With DFT-LDA, we obtain for trigonal InCu2ScO4 (P-3m1) (-1% biaxial strain in the (0001) plane) an energy relative to the unstrained cell of 1.983 meV/atom and a mean in-plane stress, positive in tension of -2.263 GPa.